lithium uranium nitride Li₂UN₂ (P3̄m1, #164), v_{U}⁰ center, 30-atom cell | PBEsol | average outward displacement of the defect's nearest neighbors 0.242 angstrom | displacement d_max of the most displaced host atom 0.423 angstrom
V2MoMn (Fm-3m) | r2SCAN (remark: without LO-TO splitting) | highest-frequency Γ mode without LO–TO splitting 294 cm^-1
CoGa₂Al₆ intermetallic (Immm, #71) | r²SCAN+rVV10 | calculated electronic band gap 0.00 eV
Ba2Pt6SiAs (R-3m), (11-20) surface, 6.7 Å film | r2SCAN | surface formation energy 0.91 J m⁻²
(001) ordered Ge₀.₅Si₀.₅O₂ surface (P4̄2₁m, #113), 5.6 Å film | PBEsol | EA 5.10 eV
Ti4Co7Ge6 (Im-3m), neutral H interstitial, 34-atom cell, from the pure elements | HSE06 (remark: doubtful: it includes the strain energy of another functional's geometry) | E_f 0.45 eV
niobium vanadium oxide NbVO₅ (C2, #5), Va_{O}⁰ center (site 1 of 6), 28-atom cell, from the pure elements | r2SCAN (remark: doubtful: it includes the strain energy of another functional's geometry) | E_f 5.14 eV
LaCdGa₂Al₄ intermetallic (P4/mmm, #123) | BEEF-vdW | heat of formation -0.16 eV/atom
LiZnCl3 (Cmc21), Ga substituting for Zn, 1 in 6 | PBEsol+D3(BJ) (remark: doubtful: it includes the strain energy of another functional's geometry) | substitution energy 1.27 eV
Ge3SiC4 (Pm) | LAK | density of electronic states g(E) within roughly 0.4 eV on either side of the Fermi level 0.212 states/eV per atom
La₃PSe₂ (C2/m, #12) | PET-OMat-S (machine-learned potential) | B0 66 GPa
Sr2SnO4 (Pbam), neutral Sr interstitial, 28-atom cell | r2SCAN | displacement d_max of the most displaced host atom 1.226 angstrom
ceria (CeO2) (Fm-3m), Nb substituting for Ce, 1 in 8 | PBEsol | total spin moment per cell 1 μ_B | max. atomic spin moment ms 0.155 μ_B
YCoC (P42/mmc), B substituting for C, 1 in 8 | HSE06 | density of electronic states g(E) within roughly 0.4 eV on either side of the Fermi level 0.211 states/eV per atom | DOS spin polarization near EF 16.08 % | total spin moment per cell 13.35 μ_B | max. atomic spin moment ms 1.934 μ_B
Au3In4Sn2 (P-3m1), neutral Au-on-Sn antisite, 36-atom cell, from the pure elements | r2SCAN | E_f -0.06 eV
Ti₂IrRh intermetallic (Cmcm, #63), (001) slab, 8.5 Å film | BEEF-vdW | density of electronic states g(E) within roughly 0.2 eV on either side of the Fermi level 0.908 states/eV per atom
ordered CdS₀.₆Se₀.₄ (C2, #5), Sᵢ⁰ center, 30-atom cell | DD-r²SCANH | calculated largest Eg near the Fermi energy 1.976 eV | calculated energy gap between occupied and unoccupied states 1.976 eV
zirconium nickel copper silicide Zr₂NiCu₃Si₄ (P4̄m2, #115) | HSE12s | density of electronic states g(E) within roughly 0.4 eV on either side of the Fermi level 0.198 states/eV per atom
BaF₄H₂O₂Te (Pmn2₁, #31), Sb_{Te} center, 1 in 4 | HSE06 | length of lattice vector a 8.352 angstrom | lattice parameter b 7.064 angstrom | unit cell dimension c 4.748 angstrom | mean distance between the dopant and its 5 nearest neighbours 2.035 angstrom | ΔV_atom/V_atom -0.305 %
Sr (Im-3m), neutral Sr vacancy, 32-atom cell | PBEsol | density of electronic states g(E) within roughly 0.4 eV on either side of the Fermi level 1.404 states/eV per atom
NbRuCu intermetallic (I4mm, #107), (110) slab, 9.1 Å film | r2SCAN | density of electronic states g(E) within roughly 0.2 eV on either side of the Fermi level 0.693 states/eV per atom
RbNaTeBr6 (P312), neutral Rb interstitial, 27-atom cell, from the pure elements | r2SCAN | E_f -1.91 eV
B2NP (Pmc21), (110) surface, 7.5 Å film | WC | EA 4.11 eV
niobium molybdenum aluminum carbide Nb₃MoAl₂C₂ (P3m1, #156), (112̄0) slab, 7.7 Å film | N12 | density of electronic states g(E) within roughly 0.2 eV on either side of the Fermi level 0.590 states/eV per atom
HfTa₅Mo₄ intermetallic (P4/mmm, #123) | SevenNet-l3i5 (machine-learned potential) | B0 191 GPa
SrMg₉Y₂ intermetallic (C2/m, #12), Ca_{Mg} center (site 2 of 3), 1 in 27 | HSE06 | density of electronic states g(E) within roughly 0.4 eV on either side of the Fermi level 0.659 states/eV per atom
TiBi₂ intermetallic (Fddd, #70) | HISS | density of electronic states g(E) within roughly 0.4 eV on either side of the Fermi level 0.379 states/eV per atom
MoPtPd intermetallic (Imm2, #44), (010) slab, 9.8 Å film | r2SCAN | mean nearest-neighbour distance 2.689 angstrom | film thickness measured between the outermost atomic centers 7.970 angstrom | minimum atomic pair distance r_min 2.640 angstrom
HfTiTa₂Cr₂ intermetallic (C2/m, #12) | PBEsol+DMFT | largest lasting magnetic moment of any d shell in the paramagnetic regime 0.315 μ_B | largest instantaneous d-shell moment m_inst 2.037 μ_B | quasiparticle mass renormalization 1.181
(110) CdGaNO surface (Pca2₁, #29), 8.9 Å film | HISS | EA 3.74 eV
ScRh2NiB (P4/mmm), neutral Rh vacancy, 30-atom cell | rev-vdW-DF2 | density of electronic states g(E) within roughly 0.4 eV on either side of the Fermi level 0.263 states/eV per atom
SrCd2Ge2 (I4/mmm) | r²SCAN-L | density of electronic states g(E) within roughly 0.4 eV on either side of the Fermi level 0.345 states/eV per atom